cubic antiperovskite Ca<sub>3</sub>GeO; MACE-MPA-0 (machine-learned potential); VRH shear modulus G 46.25 GPa; aggregate Young's modulus Y (VRH) 110.8 GPa; elastic stiffness coefficient c<sub>11</sub> 114.8 GPa; elastic stiffness coefficient c<sub>12</sub> 34.35 GPa; elastic stiffness coefficient c<sub>44</sub> 50.78 GPa; Hill-averaged Poisson ratio 0.198
La<sub>2</sub>InTe [Imma, No. 74]; PBEsol; theoretical band gap 0.00 eV